According to r2SCAN+rVV10, a free-standing (010) film of 6 cation layers cut from antipolar orthorhombic (Pbca) Hf0.5Zr0.5O2 (indexed on a 10.0 × 5.2 × 5.1 Å cell, Hf and Zr in alternate planes, bare) (remark: not checked against measurements) has an in-plane surface stress τ in the direction of the 5.06 Å cell vector (positive in tension) of -1.04 N/m, a surface stress σs perpendicular to the 5.06 Å cell vector (negative if compressive) of -2.95 N/m and a shear surface stress along the 5.06 Å cell edge (absolute value) of 0.00 N/m. According to r2SCAN+rVV10, an unsupported 6-cation-layer (001) slab cleaved from ferroelectric o-ZrO2 (Pca21) (polar axis c, with 1 × (O replaced by N on the positive face and O replaced by F on the negative face) per 27 Å² cell) (remark: not checked against measurements) has an in-plane surface stress τ in the direction of the 5.06 Å cell vector (positive in tension) of -0.31 N/m, a surface stress σs perpendicular to the 5.06 Å cell vector (negative if compressive) of -1.15 N/m and a shear surface stress along the 5.06 Å cell edge (absolute value) of 0.40 N/m.